DFT results

compound & space group & case & method & surface energy per unit area [J/m^2] \\
\hline
Mo2 O12 Y5 & #5 & (10-1)-oriented surface & r2SCAN+U+rVV10 & 1.6 \\
Be1 Mg1 Se2 & #122 & (110)-oriented surface & r2SCAN meta-GGA & 0.5 \\